First-principles data

compound	symmetry	system	functional	remark	result	measured
(001) FeSiO3 surface	C2/c, no. 15	9.9-Å-thick slab	r2SCAN+rVV10	-	ionisation energy 4.94 eV	-
PbCsBr2Cl	P4/mmm, no. 123	-	PBE	-	formation energy -1.45 eV per atom	-
wurtzite CdS	P63mc	(11-20) surface, 10.5 Å film	PW91	-	ionisation energy 6.12 eV	CdS (P63mc): ionisation energy 7.21 eV
tin silicide (Sn5Si7)	Cm, no. 8	Si-site As (site 2 of 7), 7.14% As substitution	r2SCAN	-	DOS near E_F (about ±0.4 eV) 0.148 states/eV per atom	-
Hf2AlRbS4O2	Cmmm, no. 65	-	SevenNet-l3i5+D3(BJ) (machine-learned potential)	doubtful: the cell and its end members may not have kept one structure	energy relative to the composition-weighted average of RbAlHf2O6 and RbAlHf2S6 in their P4/mmm forms 18.23 meV/atom	-
AgCuAl	Imm2	-	PBEsol	without LO-TO splitting	highest phonon wavenumber at q = 0 (without LO–TO splitting) 259 cm-1	-
potassium sodium chloride (K4NaCl5)	R-3m, no. 166	Cl-site I (site 2 of 3), substitution level 1/15	PBE0@PBE	-	calculated widest band gap in the vicinity of the Fermi level 6.215 eV; calculated ε(lowest unoccupied) − ε(highest occupied) 6.215 eV	-
CsKAgSbCl6	F-43m	-	revPBE+D3(BJ)	-	hole effective mass (harmonic mean over directions) 0.408 m0; G_VRH 10.45 GPa; modulus of elasticity (Hill average) 27.85 GPa; highest zone-center phonon frequency of the computed cell 278.4 cm-1; Poisson's ratio (Voigt–Reuss–Hill average) 0.333; aggregate compressional wave velocity V_P 3.544 km s⁻¹	-
magnesium zinc oxide (MgZnO2)	Cmmm, no. 65	-	PBE	-	mass density 3.938 g/cm^3; mean nearest-neighbour distance 1.970 Å; lattice parameter a 7.881 Å; b 7.887 Å; unit-cell edge length c 3.302 Å; average distance between Zn and its 4 nearest neighbours 2.010 Å	-
HfZr5CN5	P3m1, no. 156	N-site S (site 1 of 5), substitution level 1/15	PBEsol	-	DOS near E_F (about ±0.4 eV) 0.301 states/eV per atom	-
GaAlNP	Pmm2	S substituting for P, 1 in 8	MACE-MPA-0 (machine-learned potential)	-	substitutional energy -0.78 eV	-
chalcopyrite InAgSe2	-	Ag-site Zn, substitution level 1/8	r2SCAN	-	lattice parameter a 6.113 Å; unit-cell edge length c 12.01 Å; average distance from the dopant site to its 4 nearest neighbors 2.508 Å; relative change in volume per atom -0.124 %	-